Calculated properties

r²SCAN+D4+SOC predicts that a nanosheet of InBi2Se4 in No. 166 (1-layer) has a mean density of states in a window of roughly ±0.2 eV centred on EF of 0.560 states/eV per atom. HSE gives a (100) slab of RuPt4Pd3 in No. 139 (9.7-Å-thick slab) a mean density of states in a window of roughly ±0.2 eV centred on EF of 0.911 states/eV per atom. GGA-PBEsol gives a (010) film of Co2Ni3As2 (about 11 Å thick (on the ordered crystal's own axes), with Ru for the outermost Co) a mean density of states in a window of roughly ±0.2 eV centred on EF of 1.046 states/eV per atom. HSE predicts that a (010) slab of Mg3LaY2Ir3 in No. 38 (12.5-Å-thick slab) has a mean density of states in a window of roughly ±0.2 eV centred on EF of 0.362 states/eV per atom. r²SCAN predicts that Zr5Fe4Co in No. 123 has a mean density of states in a window of roughly ±0.2 eV centred on EF of 0.796 states/eV per atom, a spin polarization around the Fermi energy of -23.29 % and a max. atomic spin moment ms of 1.832 μB. rVV10 gives a nanosheet of NbW2MoS8 in No. 6 (1-layer) a mean density of states in a window of roughly ±0.2 eV centred on EF of 0.328 states/eV per atom. GGA-PBEsol gives ZrW2MoN2 in No. 99 a mean density of states in a window of roughly ±0.2 eV centred on EF of 0.666 states/eV per atom. HSE predicts that a (110) slab of CaScZnGa in No. 216 (9.7-Å-thick slab) has a mean density of states in a window of roughly ±0.2 eV centred on EF of 0.470 states/eV per atom.